bare WC(0001), ending in W, ordered monolayer of the phosphonic acid C12H27O3P (R-PO(OH)2 → RPO3H* + ½ H2, R = dodecyl), coverage 4.55 molecules nm⁻², 1 per surface cell | r²SCAN+rVV10 on rev-vdW-DF2 geometries (remark: not checked against measurements) | grafting energy per molecule from the vapour onto the ungrafted surface (favourable when negative): -3.96 eV | substrate work function before coating: 5.15 eV